Simulation summary

rhombohedral Cd$_{4}$SnS$_{4}$Se (R3m), Cd$_\text{S}$[0] defect (site 1 of 4), 30-atom cell; HSE06; density of states within about 0.4 eV of the Fermi level: 0.189 states/eV per atom
monoclinic ZrPtSSe$_{3}$ (Cm), freestanding sheet, 2 layers; rVV10; cleavage energy: 0.42 J/m²
Mo2STe2Se (Pm); r²SCAN+rVV10; volume: 23.0 Å³ per atom
inverse Heusler Mn$_{2}$CoSb, Co$_\text{Mn}$[0] defect (next to 4 Mn and 4 Sb), 32-atom cell; r2SCAN (remark: doubtful: the cell may not be fully relaxed); mean outward shift of the defect site's first shell of neighbours: -0.064 Å; largest shift of a host atom: 0.085 Å
tetragonal CrMn$_{2}$Si (P4/mmm), V$_\text{Cr}$[0] defect, 32-atom cell; r2SCAN (remark: doubtful: the cells may be in different spin or electronic states, so their differences needn't come from the stated change); density of states within about 0.4 eV of the Fermi level: 0.618 states/eV per atom; net spin moment of the cell: 5.065 μB
BaMg$_{2}$Ge$_{2}$, film with its surfaces parallel to the (100) planes, about 9 Å thick, with Cd for the outermost Mg; HSE06 (remark: doubtful: this k-mesh is coarse for a metal); work function: 3.26 eV
cubic CrFe$_{2}$Al (F$\bar{4}$3m); TPSS; net moment: 1.61 μB per atom [experimental value: CrFe2Al (L2_1, Fm-3m): saturation moment per atom 0.417 μB]
orthorhombic NbW$_{6}$Mo$_{5}$ (Immm), V$_\text{Mo}$[0] defect (site 1 of 3), 24-atom cell, from the pure elements; PBEsol; defect formation energy: 4.02 eV
MgRuIrGe (F-43m), (110) surface, 8.5 Å film; LDA; density of states within about 0.2 eV of the Fermi level: 0.769 states/eV per atom
rhombohedral CuGePS (R3m), (11$\bar{2}$0)-oriented surface, 7.5 Å film; HSE06; ionization potential: 5.71 eV
HfPd4Zn5 (P4/mmm); WC (remark: doubtful: it includes the strain energy of another functional's geometry); energy of formation: -0.48 eV per atom
tetragonal AgBiSTe (P4/nmm); r2SCAN; density of states within about 0.2 eV of the Fermi level: 0.103 states/eV per atom